Task: estimate the HSE06 result for RbBe2CN3 (Amm2).
Answer: theoretical direct band gap 2.74 eV

Q: What does r²SCAN+U give for K₂Li₃Mn₄O₁₀ (P1)?
A: The theoretical direct band gap is 1.32 eV.

Task: estimate the r2SCAN result for LiBrF₄ (P1̄).
Answer: theoretical direct band gap 4.10 eV

Q: What does r²SCAN+U give for BaLaCrO4 (Cmc21)?
A: The theoretical direct band gap is 2.71 eV.

Q: What does r2SCAN give for cubic sodium selenoantimonate?
A: The theoretical direct band gap is 1.44 eV.

Q: What does r²SCAN+U give for K₃Fe₂Cl₉ (Cm)?
A: The theoretical direct band gap is 1.92 eV.

Task: estimate the PBE result for K₃B₆O₁₀Cl (KBOC) (R3m).
Answer: theoretical direct band gap 5.38 eV

Task: estimate the HSE06 result for Ra₅Bi₂O₉Cl₂ (R3̄m).
Answer: theoretical direct band gap 1.71 eV

Task: estimate the HSE06 result for KTlS₂ (I4/mcm).
Answer: theoretical direct band gap 2.44 eV, ρ 4.76 g/cm³ and decomposition energy (negative if stable) 25 meV/atom

Task: estimate the r2SCAN result for Li₆BN₂H₃ (I4/mmm).
Answer: theoretical direct band gap 3.22 eV

Q: What does r²SCAN+rVV10 give for TlPt₂S₃ (P3̄m1)?
A: The theoretical direct band gap is 0.95 eV.

Q: What does HSE06 give for Na₂BaGeTe₄ (I4̄2m)?
A: The theoretical direct band gap is 0.72 eV.